Simulation summary

| Formula | Functional | Result |
|---|---|---|
| 4H-GaN (thickness 10 µm, doping 2e15 cm⁻³) | VASP (PBE) | breakdown voltage 1690 V; log10 of the tunnelling current at breakdown -0.848 A/cm²; electrons' drift velocity at breakdown 1.03 10⁷ cm/s; holes' ionisation threshold 2.98 eV |
| 10 µm zinc-blende BN layer doped at 1×10¹⁶ cm⁻³ | VASP (mBJ) | breakdown voltage 3770 V; electrons' drift velocity at breakdown 1.44 10⁷ cm/s |